Calculated properties

monoclinic HfO₂ in P2₁/c, monoclinic, W–Al defect pair (W_Hf–Al_Hf), charge 0, spin 1/2, about C1 symmetry, nucleus: W with 7 O at 1.93 to 2.20 Å, part of the defect and with the most spin by r2SCAN on HSE06 geometries → Voronoi atomic spin population ρ 0.727 electrons
4H-SiC in P63mc, B on C's site next to vanadium (V, which isn't a vacancy) on Si's site, 4H polytype, charge -1, spin 1/2, on the quasi-cubic site of C and the quasi-cubic site of Si, about Cs symmetry, nucleus: Si with 4 C at 1.86 to 1.89 Å, 3.11 Å from the atom with the most spin, mean of 2 alike by PBEsol on HSE06 geometries (remark: a mean over unlike nuclei or directions; sensitive to the k-mesh) → Voronoi atomic spin population ρ 0.012 electrons